Computed values

* Li₄RhH₅ (I4/mmm), r2SCAN-relaxed structure: HSE06 + Boltzmann transport with a constant relaxation time (remark: the same calculation in r2SCAN missed its lab check on Hall coefficients for a constant mean free path) ordinary Hall coefficient R_0 at 295 K in a weak field parallel to a (negative for electron-like carriers) -0.928 ×10⁻¹⁰ m³/C, ordinary Hall coefficient R_0 in the low-field limit (T = 295 K, H ∥ c, negative for electrons) -6.40 ×10⁻¹⁰ m³/C, orientationally averaged weak-field ordinary Hall coefficient at 295 K -2.75 ×10⁻¹⁰ m³/C
* amorphous multicomponent oxide with In, Ga and Zn cations in a mole ratio of 1:1:2, In atom (bonded to 5 O; to 6 O without the defect; 2.45 Å from the defect) at an O vacancy (charge 0; the missing O was bonded to 1 In, 1 Ga and 2 Zn; nearest metals Zn at 1.8 Å, Ga at 2.1 Å, In at 2.5 Å, Zn at 2.6 Å and Zn at 2.9 Å): HSE06 on r²SCAN geometries (remark: such values missed their lab check, which had only other elements; a learned potential made the glass) ¹¹⁵In quadrupolar coupling constant C_Q 251 MHz
* Si nitride Si-N bond cleavage by HF + H₃O⁺ (Si(NH₂)(OH)₂-NH₂ cluster, water as solvent), extra explicit H2O: 3, etchant: 1 mol/L, preassociated, mechanism: associative: ωB97M-V/SMD//B3LYP-D4 (remark: this method missed its lab check) Gibbs free energy of the third intermediate (adduct) relative to the separated reactants at 25 °C -102.7 kJ mol⁻¹, fourth transition-state free energy with respect to infinitely separated reactants (silicon–oxygen bond cleavage, 25 °C) -92.7 kJ mol⁻¹, ΔG(INT4) vs. separated reactants (adduct, 25 °C) -116.5 kJ mol⁻¹, Gibbs energy of the fifth transition state relative to the separated reactants (Si-N breaks and H transfer, 25 °C) -68.3 kJ/mol, ΔG of the product complex vs. separated reactants (25 °C) -155.6 kJ mol⁻¹
* alpha-quartz SiO₂, fluorine–tin complex (F(O)–Sn(Si)), charge 0, spin 1/2, about C1 symmetry, nucleus: Sn with 3 O at 1.93 to 1.97 Å, part of the defect and with the most spin: hybrid DFT (HSE06) (remark: the isotropic part lacks core polarization) isotropic component of the tin-119 hyperfine tensor -15493 MHz, anisotropic ¹¹⁹Sn hyperfine coupling constant b (A∥ = a + 2b) -300 MHz